We ran r²SCAN on Ca2Au7Al3 (P2/m) and found that its ΔHf is -0.59 eV per atom.
When RbBe2(BO3)F2 (R-3c, #167) is calculated with r²SCAN, the ΔHf is -3.04 eV per atom.
We ran r2SCAN+U on Na3LiCrSbO6 (C2, #5) and found that its ΔHf is -2.09 eV per atom.
When LaMg2CuAu4 (R-3m) is calculated with r²SCAN, the ΔHf is -0.56 eV per atom.
When C19H16FN3O (P-1, #2) is calculated with r2SCAN+rVV10, the ΔHf is -0.08 eV per atom.
When bismuth vanadium oxide (Bi4V2O11) (P1, #1) is calculated with r²SCAN, the ΔHf is -1.81 eV per atom.
When lanthanum palladium silicide (La2Pd3Si5) (Ibam, #72) is calculated with r²SCAN, the ΔHf is -0.87 eV per atom.
When ZrNiIrGa intermetallic (I-4m2, #119) is calculated with r²SCAN, the ΔHf is -0.66 eV per atom.